Simulation summary

compound, case, method, remark, result
Sn at the coincidence interface of Ir(111) with N-terminated TiN(111), "one solute atom per 1.02 nm², matched at 16:13 surface cells, rotated by 13.9°, TiN strained by 0.8% and 0.8%", DFT (PBEsol), "not checked against measurements; an idealized interface, with no sites tried inside the TiN", segregation energy from a substitutional site in bulk Ir (negative if bound) (most stable site) -1.56 eV
(101) surface of α-cristobalite SiO2 with 4.9 Q³ silanols/nm², "band of the O-H stretch of OH bonded to Si (one mode per cell) at the reacting site before the step O-SiMe3* + InMe3 → O-InMe2* + SiMe4 (earlier: SiMe3(NMe2) binds at O-H and loses NMe2 as HNMe2), slab model with a cell area of 1.6 nm²", r²SCAN+rVV10, -, mean length of the stretching bonds 0.963 Å; Cartesian force constant between the bond's two atoms (along the bond) 48.9 eV/Å²
reaction Ru(cymene)(chd)* → Ru(chd)* + cymene* on Ru(10-15) precovered with 5.9 CO per nm², "1.69 nm² cell, chd: 1,3-cyclohexadiene, cymene: p-cymene", harmonic transition-state theory on rev-vdW-DF2, "this method missed its lab check on clean surfaces' barriers; an adsorbate's ring lies on the surface, and has nearly left its metal; the barrier may be too high, as the path starts above the reactants' lowest state; only an estimate, as no saddle converged; may be too fast, as any rise to the separated fragments isn't counted", log10 of the forward rate constant in s⁻¹ (200 °C) -2.6; log10 of the forward rate constant in s⁻¹ (300 °C) 0.2; log10 of the forward rate constant in s⁻¹ (400 °C) 2.2
ferroelectric orthorhombic HfO2, "Ti dopant on a Hf site (Ti_Hf), charge +1, spin 1/2, about C1 symmetry, nucleus: Hf with 7 O at 2.02 to 2.22 Å, 3.16 Å from the atom with the most spin", PBEsol on HSE06 geometries, "hardly checked against measurements for such a metal; a lower, rearranged state exists; the electron may be partly the host's own; the isotropic part lacks core polarization", isotropic ¹⁷⁷Hf hyperfine coupling a -4.51 MHz; axial ¹⁷⁷Hf hyperfine coupling b (A∥ = a + 2b) 0.27 MHz
the aqueous reaction HF + Ge(OH)2(GeH3)(OGeH3) → GeH3(OH) + GeF(OH)2(GeH3), "undissociated molecules at 1 mol/L in pure water, no explicit solvent", PBE0-D3(BJ)/SMD//B3LYP-D4, checked against only a few measurements; the continuum hydrates HF too weakly, Gibbs energy of reaction at 25 °C -32.5 kJ/mol
"bare tetragonal SrTiO3(001), TiO2-ended", "ordered monolayer of the amine C6H7N (R-NH2 → RNH2*, R = phenyl), packing density 2.2 molecules/nm², 2 per supercell", optB88-vdW on rev-vdW-DF2 geometries, not checked against measurements, "reaction energy per molecule (from the uncoated surface and the gas, negative if favourable) -1.55 eV"
tetragonal rutile SnO2, "F-Zn pair (F_O–Zn_Sn), charge 0, spin 1/2, about Cs symmetry, nucleus: Sn with 6 O at 2.06 to 2.07 Å, 4.81 Å from the atom with the most spin, mean of 2 alike", hybrid DFT (HSE06), the isotropic part lacks core polarization, principal ¹¹⁹Sn hyperfine value (smallest in size) 10.4 MHz; principal ¹¹⁹Sn hyperfine value (middle in size) 12.7 MHz; principal ¹¹⁹Sn hyperfine value (largest in size) 12.8 MHz
intact N2 molecule in the interstitial space of amorphous In–Ga–Zn oxide (In/Ga/Zn = 1/2/1), -, HISS, a learned potential made the glass; not checked against measurements; a lower hop is often missed; one hop doesn't show how mobile it is, "standard deviation over sites beside voids of the lowest single-hop barrier (charge 0, N2 moves to another place) 1.01 eV"
Al(N(CH3)2)2Br adsorbed on Al-terminated D023-ZrAl3(110), -, detailed balance with unit sticking on RPBE//rev-vdW-DF2, the same calculation in rev-vdW-DF2 missed its lab check on binding energies, log10 of the desorption rate constant in s⁻¹ (200 °C) 4.7; log10 of the desorption rate constant in s⁻¹ (300 °C) 7.4; log10 of the desorption rate constant in s⁻¹ (400 °C) 9.2
pristine (101) facet of anatase TiO2, "O atom (bonded to C; one of 4 alike) of intact adsorbed Mo(CO)6, adsorbate coverage of 0.86 per nm²", r²SCAN ΔSCF on r²SCAN+rVV10 geometries, not checked against measurements, core-level O 1s binding-energy shift (relative to O bonded to C in gaseous hexacarbonylmolybdenum) -0.27 eV; initial-state part of the O 1s shift (relative to O bonded to C in gaseous hexacarbonylmolybdenum) 0.74 eV; final-state (screening) part of the O 1s shift (relative to O bonded to C in gaseous hexacarbonylmolybdenum) -1.01 eV
amorphous indium gallium zinc oxide with an atomic ratio of In:Ga:Zn = 5:1:3, "In atom (bonded to 6 O; 3.64 Å from the defect) at an O vacancy with one H 3.7 Å away (charge +1; as H on metal; the missing O was bonded to 3 In and 1 Zn; the metals nearest to the vacant site are Zn at 1.6 Å, In at 2.1 Å, In at 2.6 Å, Zn at 3.0 Å and In at 3.0 Å)", LAK on r²SCAN geometries, "such values missed their lab check, which had only other elements; a learned potential made the glass", quadrupole coupling C_Q of ¹¹⁵In 202 MHz
cubic yttrium oxide, "Mn at the Y position, Y site in a shell of 6 O, mean radius 2.28 Å, charge states +1 and 0 with net moments of 3 μB and 4 μB respectively", HISS, "such barriers missed their lab check, and real ones can be far lower", Marcus capture barrier (electron capture at charge +1) 1.04 eV